Simulation summary

- orthorhombic AgLaSSe2Sr [Cmcm], As(Se) defect, on 1 of 12 sublattice sites: r²SCAN a 4.272 angstrom, b lattice parameter 13.67 angstrom, unit-cell parameter c 10.88 angstrom, mean shortest interatomic distance from the doping site 2.580 angstrom, relative change in volume per atom -0.239 %